Calculated properties

* silicon vacancy near the interface between SiO2 and Si0.75Ge0.25(001) strained to the Si lattice, 2.0 Å into the Si0.75Ge0.25 from interface 2, at a site bonded to 4 Si: DFT-HSE06 (remark: one site in one model; one charge is only metastable; a nearby site is lower; a lower state of another sort isn't counted; the defect moves or rebonds away from this site; includes a wider rearrangement of the stack; the carrier is trapped on other atoms nearby; not converged with the cell's size; this method missed its lab check; includes rebonding) ET,vert(+1→0) − EV(Si0.75Ge0.25) 0.56 eV, ionic relaxation energy in charge state 0 after a vertical transition from charge state +1 1.83 eV, configuration-coordinate difference ΔQ between the +1 and 0 charge states 28.1 amu^½ Å